Calculated properties

crystal & case & functional & remark & result \\
\hline
a-HfO₂ with OH coverage of 6.7 nm⁻² & Cl atom (bonded to Zr, and to Hf of the surface; Cl-Zr 2.57 Å, Cl-surface Hf 2.62 Å) of intact adsorbed ZrCl4, θ = 0.84 nm⁻² & PBEsol ΔSCF on r²SCAN+rVV10 geometries & not checked against measurements; one small patch, and a learned potential made the glass; a bond of the surface opens & Cl 2p3/2 XPS chemical shift referenced to the Cl atom bonded to Zr in the free ZrCl₄ molecule -2.65 eV \\
bare α-Al2O3(0001) & Cl atom (bonded to Al of the surface) of the adsorbed product of the step SiMe3Cl → SiMe3* + Cl*, coverage 0.73 per nm² & PBEsol ΔSCF on r²SCAN+rVV10 geometries & not checked against measurements; the product may have lower forms & Cl 2p3/2 BE shift (ref. Si-bonded Cl in TMCS gas) -2.21 eV \\
a-InGaZnO₄ with OH coverage of 6.9 nm⁻² & Cl atom (bonded to Hf; accepting an H bond from O; Cl-Hf 2.43 Å) of intact adsorbed HfCl4, θ = 0.86 nm⁻² & HSE06 ΔSCF on r²SCAN+rVV10 geometries & not checked against measurements; one small patch, and a learned potential made the glass; the surface is metastable, as it has a lower form; a bond of the surface opens & Cl 2p3/2 XPS chemical shift referenced to the Cl atom bonded to Hf in the free HfCl₄ molecule -3.71 eV \\
Mo(110) with one threefold-site O atom per two top-layer Mo atoms (2×1 periodicity) & Cl atom (bonded to Hf; one of 2 alike) of intact adsorbed HfCl4, θ = 0.89 nm⁻² & r²SCAN ΔSCF on r²SCAN+rVV10 geometries & not checked against measurements; at best metastable, as a reacted form is lower & Cl 2p3/2 binding energy plus the adsorbate-free surface's work function minus the 2p3/2 binding energy of Cl bonded to Hf in gaseous HfCl₄ -2.43 eV; Cl 2p3/2 XPS shift due to initial-state effects, relative to Hf-bound Cl in HfCl₄ vapor, after adding the work function of the surface without adsorbate -0.75 eV; core-hole screening part of the Cl 2p3/2 CLS relative to Cl bonded to Hf in an isolated HfCl₄ molecule, with the pre-adsorption surface work function added to the binding energy -1.68 eV \\
clean Ru(0001) & Cl atom (in Cl2MoO; bonded to Mo, and to Ru of the surface) of the adsorbed product of the step MoO2Cl2 → MoOCl2* + O*, θ = 0.99 nm⁻² & r²SCAN ΔSCF on r²SCAN+rVV10 geometries & not checked against measurements; the product may have lower forms & Cl 2p3/2 binding energy plus the adsorbate-free surface's work function minus the 2p3/2 binding energy of Cl bonded to Mo in gaseous MoO₂Cl₂ -2.64 eV; Cl 2p3/2 XPS shift due to initial-state effects, relative to Mo-bound Cl in MoO₂Cl₂ vapor, after adding the work function of the surface without adsorbate 0.25 eV; core-hole screening part of the Cl 2p3/2 CLS relative to Cl bonded to Mo in an isolated MoO₂Cl₂ molecule, with the pre-adsorption surface work function added to the binding energy -2.89 eV \\
clean Al(111) & Cl atom (bonded to Al) of intact adsorbed AlCl3, θ = 0.91 nm⁻² & PBEsol ΔSCF on r²SCAN+rVV10 geometries & not checked against measurements; a charge-transfer final state, so the main line may lie higher & Cl 2p3/2 binding energy plus the adsorbate-free surface's work function minus the 2p3/2 binding energy of Cl bonded to Al in gaseous AlCl₃ -3.35 eV \\
(0001)-oriented β-Si₃N₄ with surface concentrations of 6.0 × 10¹⁴ NH₂/cm² and 6.0 × 10¹⁴ NH/cm² & Cl atom (in ClHSi; bonded to Si; accepting 2 H bonds from N) of the adsorbed product of the step N-H* + N-SiHCl2* → (N)2SiHCl* + HCl (earlier: SiHCl3 binds at N-H and loses Cl as HCl), θ = 0.67 nm⁻² & PBEsol ΔSCF on r²SCAN+rVV10 geometries & not checked against measurements; the product may have lower forms & Cl 2p3/2 XPS chemical shift referenced to the Cl atom bonded to Si in the free SiHCl₃ molecule -3.15 eV \\
NH₂- and H-passivated Si(100)-2×1 (one of each per dimer, NH₂ lining one side of the row and H the other) & Cl atom (bonded to Si; Cl-Si 2.18 Å) of intact adsorbed SiH2Cl2, θ = 0.85 nm⁻² & PBEsol ΔSCF on r²SCAN+rVV10 geometries & not checked against measurements; at best metastable, as a reacted form is lower & Cl 2p3/2 XPS chemical shift referenced to the Cl atom bonded to Si in the free SiH₂Cl₂ molecule -3.72 eV \\
a-SiO₂ with OH coverage of 4.1 nm⁻² & Cl atom (in Cl3Hf; bonded to Hf; one of 3 alike) of the adsorbed product of the step O-H* + HfCl4 → O-HfCl3* + HCl, θ = 0.69 nm⁻² & HSE06 ΔSCF on r²SCAN+rVV10 geometries & not checked against measurements; one small patch, and a learned potential made the glass; the surface is metastable, as it has a lower form; the product may have lower forms & Cl 2p3/2 XPS chemical shift referenced to the Cl atom bonded to Hf in the free HfCl₄ molecule -1.21 eV \\
clean Ir(111) & Cl atom (bonded to 3 Ir of the surface; one of 2 alike) of reacted SOCl2 (split into OS (on Ir) and 2 × Cl (on Ir)), θ = 0.98 nm⁻² & PBEsol ΔSCF on r²SCAN+rVV10 geometries & not checked against measurements; other products may be lower & Cl 2p3/2 binding energy plus the adsorbate-free surface's work function minus the 2p3/2 binding energy of Cl bonded to S in gaseous SOCl₂ -1.95 eV \\
bare NiSi(010), in the setting Pnma, whose b is the shortest axis & Cl atom (bonded to Si of the surface; one of 2 alike) of reacted TaCl5 (split into Cl3Ta (on Ni and Si) and 2 × Cl (on Si)), coverage 0.89 per nm² & PBEsol ΔSCF on r²SCAN+rVV10 geometries & not checked against measurements; the thin slab distorts; the surface is metastable, as it has a lower form; other products may be lower & ΔEB(Cl 2p3/2) vs. the mean for inequivalent Ta-bound Cl in TaCl₅(g) after adding the work function Φ of the adsorbate-free surface -2.60 eV \\
hydroxylated (1̄11) surface of monoclinic ZrO₂ with 4.5 bridging OH groups per nm² & Cl atom (in Cl2HSi; bonded to Si) of reacted SiHCl3 (split into Cl2HSi (on O and Zr) and Cl (on Zr)), θ = 0.75 nm⁻² & PBEsol ΔSCF on r²SCAN+rVV10 geometries & not checked against measurements; other products may be lower & Cl 2p3/2 XPS chemical shift referenced to the Cl atom bonded to Si in the free SiHCl₃ molecule -3.41 eV \\
bare, unpassivated (110) RuAl & Cl atom (in Cl4Ta; bonded to Ta, and to Ru of the surface) of reacted TaCl5 (split into Cl4Ta (on Al and Ru) and Cl (on Al and Ru)), θ = 1.00 nm⁻² & RPBE ΔSCF on r²SCAN+rVV10 geometries & not checked against measurements; other products may be lower & ΔEB(Cl 2p3/2) vs. the mean for inequivalent Ta-bound Cl in TaCl₅(g) after adding the work function Φ of the adsorbate-free surface -2.42 eV \\
bare, unpassivated (110) NiAl & Cl atom (bonded to Al, and to Al of the surface; one of 2 alike) of intact adsorbed AlCl3, θ = 1.08 nm⁻² & RPBE ΔSCF on r²SCAN+rVV10 geometries & not checked against measurements & Cl 2p3/2 binding energy plus the adsorbate-free surface's work function minus the 2p3/2 binding energy of Cl bonded to Al in gaseous AlCl₃ -2.80 eV \\
clean Cu(111) & Cl atom (in CCl2; bonded to C, and to Cu of the surface; one of 2 alike) of reacted CCl4 (split into CCl2 (on Cu) and 2 × Cl (on Cu)), θ = 1.14 nm⁻² & RPBE ΔSCF on r²SCAN+rVV10 geometries & not checked against measurements; other products may be lower & Cl 2p3/2 binding energy plus the adsorbate-free surface's work function minus the 2p3/2 binding energy of Cl bonded to C in gaseous CCl₄ -2.49 eV \\
bare, unpassivated (101̄0) AlN & Cl atom (bonded to Al of the surface) of reacted MoO2Cl2 (split into ClMoO2 (on Al and N) and Cl (on Al)), θ = 1.08 nm⁻² & r²SCAN ΔSCF on r²SCAN+rVV10 geometries & not checked against measurements; other products may be lower & Cl 2p3/2 XPS chemical shift referenced to the Cl atom bonded to Mo in the free MoO₂Cl₂ molecule -3.75 eV; initial-state contribution to the Cl 2p3/2 core-level shift relative to Cl bonded to Mo in gas-phase MoO₂Cl₂ -2.84 eV; Cl 2p3/2 final-state shift (screening part only) vs. Mo-bonded Cl in MoO₂Cl₂(g) -0.91 eV \\
clean W(110) & Cl atom (bonded to Mo) of intact adsorbed MoCl5, θ = 0.88 nm⁻² & PBEsol ΔSCF on r²SCAN+rVV10 geometries & not checked against measurements; may be in another magnetic state; at best metastable, as a reacted form is lower; a charge-transfer final state, so the main line may lie higher & Cl 2p3/2 binding energy plus the adsorbate-free surface's work function minus the 2p3/2 binding energy of Cl bonded to H in gaseous HCl -5.38 eV \\
bare CoSi2(111), ending in a Si-Co-Si trilayer & Cl atom (bonded to Ta; Cl-Ta 2.36 Å) of intact adsorbed TaCl5, coverage 0.91 per nm² & PBEsol ΔSCF on r²SCAN+rVV10 geometries & not checked against measurements; at best metastable, as a reacted form is lower; a charge-transfer final state, so the main line may lie higher & Cl 2p3/2 binding energy shift relative to Cl bonded to Ta in gas-phase TaCl₅ (2.27 Å from its heavy neighbor), with the adsorbate-free surface's work function added -3.19 eV \\
bare Pt(111) & Cl atom (in Cl3Hf; bonded to Hf, and to Pt of the surface) of the adsorbed product of the step HfCl4 → HfCl3* + Cl*, coverage 0.94 per nm² & r²SCAN ΔSCF on r²SCAN+rVV10 geometries & not checked against measurements; the program warned about the relaxation's electronic state; the product may have lower forms & Cl 2p3/2 binding energy plus the adsorbate-free surface's work function minus the 2p3/2 binding energy of Cl bonded to Hf in gaseous HfCl₄ -2.37 eV; Cl 2p3/2 XPS shift due to initial-state effects, relative to Hf-bound Cl in HfCl₄ vapor, after adding the work function of the surface without adsorbate 0.33 eV; core-hole screening part of the Cl 2p3/2 CLS relative to Cl bonded to Hf in an isolated HfCl₄ molecule, with the pre-adsorption surface work function added to the binding energy -2.70 eV \\